Simulation summary

compound, space group, system, method, remark, result
C4H12Br4FeP, "F-43m, no. 216", +2% equibiaxial strain in (001), DFT (LDA), -, magnetization M 0.23 μ_B/atom
HfZrSi2C4, "P3m1, no. 156", -, ωB97X, -, calculated lowest direct bandgap 5.899 eV; median energy of optical transitions 10.23 eV
ordered Hf0.75Ti0.25O2, "R-3m, no. 166", at 8 GPa, DFT-r2SCAN, -, calculated energy band gap 2.40 eV
K2PbCl4, C2/m, "+1.6% biaxial strain in the (001) plane, other dimensions held", PET-OMAD-S (machine-learned potential), -, elastic strain energy 1.712 meV/atom; avg. in-plane stress (+ = tension) 0.544 GPa
MnN2Se2, "P-3m1, no. 164", -, TASK, -, calculated energy band gap 0.00 eV
Pd6MnNiS8, "P2/m, no. 10", under uniaxial strain of +1% in the [100] direction, DFT-r2SCAN, -, lattice parameter a 6.450 angstrom; b-axis length 6.593 angstrom; lattice parameter c 6.498 angstrom; crystallographic density Dx 6.065 g/cm3; mean NN distance 2.308 angstrom; min. Ni–1NN distance 2.210 angstrom
fcc Ir, Fm-3m, "+3% biaxial strain in the (110) plane, other dimensions held", GFN1-xTB (tight binding), -, elastic strain energy 40.63 meV/atom; avg. in-plane stress (+ = tension) 12.59 GPa
La2Mo2C3, "C2/m, no. 12", -, DFT (LDA), doubtful: it includes the strain energy of another functional's geometry, enthalpy of formation -0.17 eV/atom
Ba2MgSeO6, "Fm-3m, no. 225", -1.2% equibiaxial strain in (001), MACE-MPA-0 (machine-learned potential), -, elastic strain energy 2.089 meV/atom; avg. in-plane stress (+ = tension) -2.184 GPa
C2H3P, "Cmc2_1, no. 36", -, HSE06+D3, -, calculated lowest direct bandgap 4.676 eV
ordered Ba0.8Sr0.2Te, "R-3m, no. 166", -, DFT-PBEsol, -, calculated energy band gap 1.44 eV
trigonal Se, "P3_121, no. 152", under +4.5% shear between [11-20] and [0001], DFT (LDA), -, median energy of optical transitions 3.320 eV
CoAg2Cu2, "I4/mmm, no. 139", -1% equibiaxial strain in (001), mTASK, -, magnetization M 0.38 μ_B/atom
ZrTaV4, "Cm, no. 8", -, optPBE-vdW, -, electronic density of states near the Fermi level (within about 0.4 eV) 1.500 states/eV per atom
Ti5Zn2Al, I4/mmm, -, optB88-vdW, doubtful: it includes the strain energy of another functional's geometry, enthalpy of formation -0.26 eV/atom
AuIn3P2Te2, "P-4m2, no. 115", -, PBEsol+D3(BJ), without LO-TO splitting, highest phonon wavenumber at q = 0 (without LO–TO splitting) 310 cm⁻¹